Computed values

Calculations on pyrite-type PtAs2(100) contacted by Pu2C3-type Y2C3(100) with r2SCAN+rVV10 with HSE06 band edges (remark: this method failed a lab check: a barrier's change between two metals on one substrate) yield a p-type barrier height of 0.30 eV. With r2SCAN with HSE06 band edges, we obtain for MgIn on Ge(001) (remark: this method failed its lab check) a p-type barrier height of 0.22 eV.